1. amorphous InGaZnO$_{4}$ quenched at 270 K/ps, O atom (bonded to 3 In and 1 Zn; 2.61 Å from the defect) at an O vacancy holding one H (charge +1; as H on metal; the missing O was bonded to 2 In and 1 Ga; nearest metals Ga at 1.9 Å, In at 2.3 Å, In at 2.6 Å, Zn at 2.8 Å and In at 3.1 Å): HSE06 on r²SCAN geometries (remark: such values missed their lab check; a learned potential made the glass; the sign means little, as η is near 1) C_Q(¹⁷O) 2.70 MHz